DFT results

FeLi3N2 in P-4m2
functional: HSE06 hybrid DFT
theoretical energy gap: 2.61 eV

Co2CrOsO6 in R-3
functional: r2SCAN+U
theoretical energy gap: 0.71 eV

MoNbKO6 in P4bm
functional: HSE06 with spin-orbit coupling
theoretical energy gap: 1.71 eV

GeIr2O6 in Pnma, ISPIN = 1
functional: r2SCAN meta-GGA
theoretical energy gap: 0.00 eV

CdOI2 in C2/c
functional: r2SCAN+rVV10
theoretical energy gap: 2.16 eV

ZrIBr in R3m
functional: HSE06 hybrid DFT
theoretical energy gap: 1.06 eV

Al2Fe6Ti2ScY in Pm
functional: r2SCAN meta-GGA
theoretical energy gap: 0.00 eV

ZrHfFeS5 in P21/m
functional: r2SCAN+rVV10
theoretical energy gap: 0.17 eV

Al4Ni3 in I4/mmm
functional: r2SCAN meta-GGA
theoretical energy gap: 0.00 eV

Cr2CAs in P63/mmc
functional: DFT (PBEsol)
theoretical energy gap: 0.00 eV

HfSbSiSe6 in P-1
functional: HSE06+D3
theoretical energy gap: 0.00 eV

RuTi4Ge in Pm
functional: r2SCAN meta-GGA
theoretical energy gap: 0.00 eV

CrBaAs in P4/nmm
functional: HSE06 hybrid DFT
theoretical energy gap: 0.00 eV

Ga4CrGe in Pnnm
functional: r2SCAN meta-GGA
theoretical energy gap: 0.00 eV

HfGeF8 in P6222
functional: r2SCAN+rVV10
theoretical energy gap: 6.36 eV

Zr3GaFe2Mn2Y4Ca4O24 in Cc
functional: HSE06 hybrid DFT
theoretical energy gap: 2.57 eV

TiYN in Cmm2
functional: r2SCAN meta-GGA
theoretical energy gap: 0.00 eV

MoF3 in R-3c
functional: r2SCAN+U+rVV10
theoretical energy gap: 4.33 eV

FeNbGe in Pnma
functional: r2SCAN meta-GGA
theoretical energy gap: 0.00 eV

ReBaO3 in C2/m
functional: HSE06 hybrid DFT
theoretical energy gap: 1.75 eV

tetragonal Ru2Si3, ISPIN = 1
functional: r2SCAN meta-GGA
theoretical energy gap: 0.52 eV
observed: Ru2Si3 (high-temperature, P-4c2): band gap = 0.44 eV (thermal gap)

Ga3BiO6 in C2/c
functional: r2SCAN+rVV10
theoretical energy gap: 3.22 eV

IrSb2O5 in Pmmn
functional: r2SCAN+rVV10
theoretical energy gap: 0.00 eV

IrBa3O6 in C2/m
functional: HSE06 hybrid DFT
theoretical energy gap: 1.95 eV

Ti2MgO4 in Imm2
functional: r2SCAN+U
theoretical energy gap: 1.25 eV

Al2MgSe4 in P-3m1
functional: HSE06 hybrid DFT
theoretical energy gap: 2.05 eV

Mo2CoNiPt3 in P21/m
functional: r2SCAN meta-GGA
theoretical energy gap: 0.00 eV

MoZn3O6 in C2
functional: HSE06 hybrid DFT
theoretical energy gap: 3.24 eV

NbMgRbO4 in Pna21
functional: HSE06 hybrid DFT
theoretical energy gap: 5.92 eV

Ta7Si in P63/mmc
functional: r2SCAN meta-GGA
theoretical energy gap: 0.00 eV

MgDy2S4 in I-42d
functional: HSE06 hybrid DFT
remark: 4f levels left out
theoretical energy gap: 3.22 eV
observed: MgDy2S4 (monoclinic): band gap = 2.38 eV (single crystal)

Cu2GeO5 in P1
functional: r2SCAN meta-GGA
theoretical energy gap: 0.00 eV